{"compound": "CsLuUS5", "space_group": "Cmcm", "method": "r2SCAN+rVV10", "hole mass (along a) [m_e]": 1.2}